{"compound": "α-quartz SiO₂", "system": "complex of C at the O position and an interstitial K atom, lowest-energy structure taken separately for each charge", "method": "DFT-HSE06", "remark": "the supercell may bias an open shell's anisotropy; depends on the cell's size; not checked against measurements", "slope of defect formation energy vs. (001) biaxial tensile strain, charge state +1, Fermi level at VBM [meV/%]": -168, "strain sensitivity of the defect formation energy under [100] uniaxial tensile stress, signed minimum over orientations (q = +1, Fermi level at VBM) [meV/%]": -122, "maximum strain derivative of the defect formation energy over orientations, uniaxial tension along [100], charge state +1, Fermi level at the VBM [meV/%]": -54}
{"compound": "α-Al2O3", "space_group": "R-3c", "system": "Cl on O's site next to Y on Al's site, in its lowest form at each charge", "method": "DFT-HSE06", "remark": "the supercell may bias an open shell's anisotropy; not checked against measurements", "slope of defect formation energy vs. (001) biaxial tensile strain, charge state +2, Fermi level at VBM [meV/%]": -538, "strain sensitivity of the defect formation energy under [100] uniaxial tensile stress, signed minimum over orientations (q = +2, Fermi level at VBM) [meV/%]": -214, "maximum strain derivative of the defect formation energy over orientations, uniaxial tension along [100], charge state +2, Fermi level at the VBM [meV/%]": -139}
{"compound": "β-Ga₂O₃", "space_group": "C2/m", "system": "complex of Ca at the Ga position and F at the O position, lowest-energy structure taken separately for each charge", "method": "DD-r2SCAN", "remark": "the supercell may bias an open shell's anisotropy; not checked against measurements", "slope of defect formation energy vs. (001) biaxial tensile strain, charge state +1, Fermi level at VBM [meV/%]": -245, "formation energy change per unit tensile strain under [100] uniaxial stress, q = +1, EF at the valence band maximum [meV/%]": -55}
{"compound": "ordered Hf₀.₅Zr₀.₅O₂", "space_group": "Pc", "system": "complex of Mg at the Hf position and Ta at the Hf position, alloy with ordered site occupancies, energetically preferred defect structure taken separately for each charge", "method": "DFT-HSE06", "remark": "the supercell may bias an open shell's anisotropy; not checked against measurements", "slope of the defect formation energy versus biaxial strain in the (001) plane (tensile positive) for charge state 0 [meV/%]": 73, "formation energy change per unit tensile strain under [100] uniaxial stress, defect charge 0 [meV/%]": 12}